Simulation summary

Calculations on Si<sub>4</sub>Ge<sub>3</sub>C (#8) with PBEsol yield a density of states N(E) averaged over approximately E<sub>F</sub> ± 0.4 eV of 0.139 states/eV per atom and a ΔE<sub>mix</sub> vs. P63mc SiGe and P63mc SiC of 282.4 meV per atom.

Calculations on a (100)-oriented surface of C54 TiSi<sub>2</sub> (#70) (5.9 Å film) with PET-OMAD-S (machine-learned potential) yield a γ<sub>surf</sub> of 2.3 J/m^2.

Calculations on a (11-20)-oriented surface of ScGaZnO<sub>4</sub> (#160) (6.5 Å film) with PBEsol yield a γ<sub>surf</sub> of 1.1 J/m^2.

With B3LYP, we obtain for Na<sub>2</sub>Sr<sub>6</sub>BiSbO<sub>12</sub> (#148) a theoretical band gap of 3.8 eV.

Calculations on a (110)-oriented surface of chalcopyrite CuInSe<sub>2</sub> (#122) (6.2 Å film) with PBEsol (remark: doubtful: it includes the strain energy of another functional's geometry) yield a γ<sub>surf</sub> of 0.4 J/m^2.

Calculations on a (010)-oriented surface of Ru<sub>2</sub>Pt (#71) (5.7 Å film) with PBE yield an average nearest-neighbor distance of 2.643 angstrom, a z<sub>max</sub> − z<sub>min</sub> of the slab's atomic positions of 3.800 angstrom and a minimum interatomic distance of 2.612 angstrom.

With r²SCAN, we obtain for W incorporated on the Mo sublattice (site 2 of 2) in MoAs (#194) (1 in 16) an a-axis length of 3.348 angstrom, a lattice constant c of 13.32 angstrom, an average distance from the impurity site to the 6 nearest atoms of 2.557 angstrom and a ΔV/V (per-atom volumes) of -0.024 %.

Calculations on a neutral W vacancy in HfWO5 (Pmma) (28-atom cell) with r²SCAN yield a net spin magnetization integrated over the cell of 6 μB and a highest spin moment of any atom of 0.964 μB.

With r²SCAN, we obtain for W incorporated on the Hf sublattice in HfZr<sub>3</sub>CN<sub>3</sub> (#47) (1 in 4) a density of states N(E) averaged over approximately E<sub>F</sub> ± 0.4 eV of 0.267 states/eV per atom.

Calculations on a (11-20)-oriented surface of Cu<sub>2</sub>GaBi (#187) (8.1 Å film) with PW91 yield a density of states N(E) averaged over approximately E<sub>F</sub> ± 0.2 eV of 0.534 states/eV per atom.

With HSE06@PBE, we obtain for a freestanding sheet of 3R-MoSe<sub>2</sub> (4 layers) (remark: doubtful: the step to a band edge, which was taken from another method's bands, may not hold here) a VBM depth below vacuum of 5.2 eV.

Calculations on a (11-20)-oriented surface of ordered Ga<sub>0.5</sub>Al<sub>0.5</sub>P (#156) (9.6 Å film) with LDA yield a γ<sub>surf</sub> of 1.0 J/m^2.